DFT results

We ran r2SCAN meta-GGA on BaNi3As2 (space group C2/m) and found that its hyperbolic spectral bandwidth Δ(ħω) is 0.00 eV and its mean ε2 over 800–2500 nm (interband only, no Drude term) is 29.